Calculated properties

When an O vacancy near the monoclinic-HfO2(001)/amorphous-SiO2 interface (6.0 Å into the amorphous SiO2 from interface 1, total charge 0, reaction: Si-Si + HF → Si-F + H-Si) is calculated with HSE06 (remark: one path at one site in one model; not checked against measurements), the energy barrier from the initial state to the transition state is 1.91 eV, the ETS − EFS is 2.84 eV and the ΔE_rxn is -0.93 eV.

When near-interface V_O, SiO2 on the polar faces of GaN (3.0 Å into the amorphous SiO2 from interface 1, the Ga face, (0001), of GaN against SiO2, total charge 0, reaction: Si-Si + H2O → Si-OH + H-Si) is calculated with r2SCAN+rVV10 (remark: one path at one site in one model; may include a change elsewhere in the stack; not checked against measurements), the energy barrier from the initial state to the transition state is 1.01 eV, the ETS − EFS is 1.80 eV and the ΔE_rxn is -0.80 eV.

We ran r2SCAN on oxygen vacancy (V_O) in the vicinity of the HfO2/GaN(0001) interface (1.5 Å into the amorphous HfO2 from interface 2, the N face, (000-1), of GaN against HfO2, total charge +1, reaction: H in the O vacancy → the vacancy + H on a nearby anion) (remark: one path at one site in one model; not checked against measurements) and found that its energy barrier from the initial state to the transition state is 1.95 eV, its ETS − EFS is 0.34 eV and its ΔE_rxn is 1.61 eV.

When a Si dangling bond (backed by three Si) near the interface of HfO2 on Si(001) (0.7 Å into the Si from interface 2, the lower (001) face of Si against HfO2, total charge 0, reaction: Si-H + NH3 → Si-NH2 + H2) is calculated with r2SCAN+rVV10 (remark: one path at one site in one model; an end point may not be fully relaxed; more than one step, with one saddle converged; not checked against measurements), the energy barrier from the initial state to the transition state is 1.15 eV.

We ran HISS on a C dangling bond (backed by three Si) near the interface of SiO2 on the polar faces of 4H-SiC (0.8 Å into the 4H-SiC from interface 2, the C face, (000-1), of 4H-SiC against SiO2, total charge 0, reaction: C-H + H2O → C-OH + H2) (remark: one path at one site in one model; a lower spin state wasn't relaxed; not checked against measurements) and found that its energy barrier from the initial state to the transition state is 6.77 eV and its ETS − EFS is 4.30 eV.

We ran HISS on an O_3≡Si• defect near the SiO2/Si(001) interface (model 2) (2.6 Å into the amorphous SiO2 from interface 1, total charge 0, reaction: Si-Cl + H2O → Si-OH + HCl) (remark: one path at one site in one model; not checked against measurements) and found that its energy barrier from the initial state to the transition state is 1.07 eV, its ETS − EFS is 1.46 eV and its ΔE_rxn is -0.39 eV.

We ran HISS on a dangling bond of O3≡Si• type near the SiO2/Si0.75Ge0.25(110) interface (Si0.75Ge0.25 strained to Si) (4.3 Å into the amorphous SiO2 from interface 2, total charge 0, reaction: Si• + HCl → Si-Cl + H) (remark: one path at one site in one model; an end point may not be fully relaxed; a higher saddle may be missing; not checked against measurements) and found that its energy barrier from the initial state to the transition state is 0.93 eV and its ETS − EFS is 1.87 eV.

We ran HSE06 on V_O near the GeO2/Ge(001) interface, model 2 (1.5 Å into the Ge from interface 1, total charge +1, reaction: Ge-H-Ge → Ge-Ge + H on a nearby anion) (remark: one path at one site in one model; not checked against measurements) and found that its energy barrier from the initial state to the transition state is 0.86 eV.

We ran RPBE on a Si dangling bond (backed by three Si) near the interface of HfSiO4 on Si(001) (0.5 Å into the Si from interface 2, the lower (001) face of Si against HfSiO4, total charge 0, reaction: Si-H + HF → Si-F + H2) (remark: one path at one site in one model; not checked against measurements) and found that its energy barrier from the initial state to the transition state is 1.29 eV, its ETS − EFS is 1.75 eV and its ΔE_rxn is -0.46 eV.

When an In dangling bond (backed by two As and one O) near the interface of HfO2 on In-terminated InAs(001) (0.3 Å into the InAs from interface 1, the upper cation-terminated (001) face of InAs against HfO2, total charge 0, reaction: In• + HCl → In-Cl + H) is calculated with r2SCAN+rVV10 (remark: one path at one site in one model; the released atom ends up bonded, not free; the start is hardly a minimum; not checked against measurements), the energy barrier from the initial state to the transition state is 0.02 eV.

We ran HISS on a Ge dangling bond (backed by two Si and one Ge) near the interface of SiO2 on relaxed Si0.5Ge0.5(001) (0.5 Å into the Si0.5Ge0.5 from interface 2, total charge +1, reaction: Ge-H + H in a bond of the channel → bare Ge + H2) (remark: one path at one site in one model; the reactants have a lower arrangement; the same calculation in HSE06 missed its lab check) and found that its energy barrier from the initial state to the transition state is 1.06 eV and its ΔE_rxn is 0.22 eV.

We ran HSE06 on a Ga dangling bond back-bonded to three N atoms near the interface of SiO2 on the polar faces of Al0.25Ga0.75N (0.6 Å into the Al0.25Ga0.75N from interface 1, the metal face, (0001), of Al0.25Ga0.75N against SiO2, total charge 0, reaction: among the atoms of Ga• + H2O, a step that breaks Ga-O and O-H and forms Al-O, Ga-H, Ga-O and Ga-O) (remark: one path at one site in one model; a more direct path may be much lower; an end point may not be fully relaxed; may include a change elsewhere in the stack; more than one step, with one saddle converged; the reactants have a lower arrangement; not checked against measurements) and found that its energy barrier from the initial state to the transition state is 1.83 eV.

We ran r2SCAN+rVV10 on the near-interface arsenic dangling bond (backed by two gallium atoms and one aluminum atom) in a stack of Al2O3 on arsenic-terminated GaAs(001) (1.0 Å into the GaAs from interface 2, the lower As-terminated (001) face of GaAs against Al2O3, total charge 0, reaction: As-H + H2O → As-OH + H2) (remark: one path at one site in one model; more than one step, with one saddle converged; not checked against measurements) and found that its energy barrier from the initial state to the transition state is 2.65 eV and its ETS − EFS is 2.88 eV.

When an N vacancy near the interface of Al2SiO5 on GaN(0001) (6.2 Å into the GaN from interface 2, the N face, (000-1), of GaN against Al2SiO5, total charge +2, reaction: H in the N vacancy → the vacancy + H on a nearby anion) is calculated with HSE06 (remark: one path at one site in one model; not checked against measurements), the energy barrier from the initial state to the transition state is 2.31 eV.

When a vacant oxygen site near the boundary between the Al2O3 overlayer and arsenic-terminated In0.5Ga0.5As(001) (1.8 Å into the amorphous Al2O3 from interface 1, the upper As-terminated (001) face of In0.5Ga0.5As against Al2O3, total charge 0, reaction: the O vacancy + H2 → 2 H on its cations) is calculated with HSE06 (remark: one path at one site in one model; an end point may not be fully relaxed; the path dips below its start; not checked against measurements), the energy barrier from the initial state to the transition state is 0.14 eV and the ΔE_rxn is -1.64 eV.

When V_O near the a-Al2O3/a-SiO2 interface (2.6 Å into the amorphous Al2O3 from interface 1, total charge 0, reaction: the O vacancy + H2 → 2 H on its cations) is calculated with RPBE (remark: one path at one site in one model; not checked against measurements), the energy barrier from the initial state to the transition state is 0.27 eV, the ETS − EFS is 2.03 eV and the ΔE_rxn is -1.76 eV.

When an O vacancy near the interface of amorphous La2O3 on amorphous SiO2 (5.9 Å into the amorphous SiO2 from interface 1, total charge 0, reaction: Si-Si + H2 → Si-H + H-Si) is calculated with HSE06 (remark: one path at one site in one model; not checked against measurements), the energy barrier from the initial state to the transition state is 1.99 eV, the ETS − EFS is 2.59 eV and the ΔE_rxn is -0.60 eV.